Computed values

- ScAl (Pm-3m), Ca impurity, chemical-potential range limited by precipitation of the pure elements or by vacancies forming spontaneously, without other compounds as competing phases: r²SCAN (remark: this method missed its lab check; this route is in doubt) activation energy for Sc-vacancy-mediated diffusion at equilibrium under Sc-rich conditions, referenced to the most stable site 2.90 eV, equilibrium E_a for Al-vacancy-assisted diffusion from the ground-state site, Sc-rich 3.51 eV, equilibrium E_a for Sc-vacancy-assisted diffusion from the ground-state site, Al-rich 1.91 eV, activation energy for Al-vacancy-mediated diffusion at equilibrium under Al-rich conditions, referenced to the most stable site 6.46 eV